First-principles data

According to G₀W₀@r2SCAN + r2SCAN relaxation energies, the Au_i defect in c-BN (remark: a lower state may be missing; not converged with the cell's size; spin-orbit coupling matters here, and is left out; less sure for a partly filled d or f shell; an unsure finite-size correction; the host's gap may be too narrow; the guest may have taken a host atom's site; not checked against measurements) has an ε(+/2+) − Ev of 1.28 eV.
According to HSEsol, the Ga_Si-H_i associate in alpha-quartz SiO2 (P3221, trigonal) (in its lowest form at each charge) (remark: the pair may not be bound; not checked against measurements) has an ε(2-/0) − Ev of 6.55 eV, a dε(0/-2)/dP, referenced to the VBM of 34 meV/GPa and a d[EC − ε(0/-2)]/dP of 70 meV/GPa.
According to HSE06, C on N's site next to a vacancy of Al in wurtzite AlN (P63mc) (net spin 1 μB at charge +1 and 0 μB at charge 0, in a metastable form at charge +1) (remark: it has rearranged away from the named sites; one charge is never the lowest (negative U); the same atoms are lower as another defect) has an ε(0/+) − Ev of 2.01 eV and an Ec − ε(0/+) of 3.58 eV.
At the HSE06 + a hydrogenic model with r2SCAN's band mass level, the Si_In defect in ordered In0.25Al0.75P (P-43m, cubic) (an ordered alloy) (remark: the host's gap may be too narrow; this method missed its lab check) shows an ε(0/+) − Ev of 2.32 eV and an Ec − ε(0/+) of 0.08 eV.
According to DD-r2SCAN, the Se_O defect in monoclinic ZrO2 (on the O site with 3 Zr neighbours at a mean 2.09 Å, net spin 1 μB at charge +3 and 0 μB at charge +2) (remark: it has rearranged away from the named sites; one charge is never the lowest (negative U)) has an ε(2+/3+) − Ev of 1.71 eV and an Ec − ε(2+/3+) of 4.30 eV.
According to DD-r2SCAN, the Sb_Si-C_i associate in Si (in its lowest form at each charge) has an ε(0/+) − Ev of 0.57 eV, a dε(+1/0)/dP, referenced to the VBM of -11 meV/GPa and a d[EC − ε(+1/0)]/dP of -6 meV/GPa.
According to HSE06, La on Al's site next to a vacancy of O in alpha-Al2O3 (R-3c) (net spin 1 μB at charge -1 and 0 μB at charge -2) (remark: the spin is unsure) has an ε(2-/-) − Ev of 7.91 eV and an Ec − ε(2-/-) of 0.20 eV.
According to r2SCAN, an interstitial Y atom in organosilicate glass (SiCOH) with 25% CH2 bridges (mean over cells' lowest sites) (remark: not checked against measurements; the glass is a bond-switching model) has an ε(+/3+) − Ev of 1.23 eV and an ε(0/+) − Ev of 4.19 eV.
According to r2SCAN with HSE06 band edges + a hydrogenic model with r2SCAN's band mass, Br on As's site in Ga7AlAs8 (F-43m) (an ordered alloy, on the 16e site with 4 Ga neighbours at a mean 2.46 Å) (remark: spin-orbit coupling matters here, and is left out) has an ε(+/2+) − Ev of 1.46 eV, an Ec − ε(+/2+) of 0.03 eV, an ε(0/+) − Ev of 1.48 eV and an Ec − ε(0/+) of 0.01 eV.
According to G₀W₀@r2SCAN + r2SCAN relaxation energies, Bi on Al's site in rhombohedral AlF3 (remark: spin-orbit coupling matters here, and is left out; the host's gap may be too narrow; not converged with the cell's size; not checked against measurements) has an ε(0/+) − Ev of 3.78 eV.
According to r2SCAN with HSE06 band edges, the Se_O defect in cubic Dy2O3 (remark: an unsure finite-size correction; the carriers may be the host's own; a charge may not be stable; the host's gap may be too narrow; 4f levels left out) has an ε(4+/6+) − Ev of 0.49 eV and an Ec − ε(4+/6+) of 4.96 eV.
According to r2SCAN, Li on C's site in C (Fd-3m) (net spin 2 μB at charge +1 and 3 μB at charge 0) (remark: the spin is unsure; this method missed its lab check) has an ε(0/+) − Ev of 0.53 eV and an Ec − ε(0/+) of 3.82 eV.
At the r2SCAN level, La on Zr's site in HfZrO4 (Pc) (net spin 1 μB at charge 0 and 0 μB at charge -1) (remark: the same atoms are lower as another defect; this method missed its lab check) shows an ε(-/0) − Ev of 0.15 eV and an Ec − ε(-/0) of 4.32 eV.
According to HSE06, the Bi_Se defect in ordered Mg0.125Zn0.875Se (F-43m, cubic) (an ordered alloy, on the 16e site with 4 Zn neighbours at a mean 2.47 Å) (remark: spin-orbit coupling matters here, and is left out; a charge may not be stable; the host's gap may be too narrow; not checked against measurements) has an ε(+/2+) − Ev of 0.22 eV and an Ec − ε(+/2+) of 2.28 eV.
According to DD-RSH-CAM, the Rh_Al defect in YAG (Y3Al5O12) (on the 16a site with 6 O neighbours at a mean 1.92 Å) (remark: less sure for a partly filled d or f shell; the carriers may be the host's own; a charge may not be stable; the host's gap may be too wide) has an ε(2+/4+) − Ev of 0.78 eV and an Ec − ε(2+/4+) of 7.30 eV.
According to PBEsol on r2SCAN geometries, an extra Sr atom in amorphous sp²-bonded BN (mean over cells' lowest sites) (remark: not checked against measurements; the glass is a bond-switching model; charge or spin leaves the guest in some cells; a charge between them is left out, as it didn't stay on the guest) has an ε(0/2+) − Ev of 1.07 eV.